Calculated properties

Crystal & Theory & Remark & Energy barrier for the surface reaction from the adsorbed initial state [eV] \\
\hline
cyclo[C(CC)CCCHCHCH]* fragmentation to cyclo[CCCCHCHCH]* + C2* on the (10-15) surface of ruthenium & r2SCAN+rVV10//rev-vdW-DF2 & the same calculation in rev-vdW-DF2 missed its lab check & 1.47 \\
loss of one H atom from adsorbed CH$_2$N to the Mo(111) surface, leaving HCN* and H* & r2SCAN+rVV10//rev-vdW-DF2 & the same calculation in rev-vdW-DF2 missed its lab check & 0.47 \\